First-principles data

DFT (PBEsol) run on monoclinic CoNi₃GeSi₃ (Pm), (001) plane strained biaxially by -1% finished: longest distance from Ge to its first shell of neighbours = 2.637 Å, strain normal to the (001) plane = 1.000 %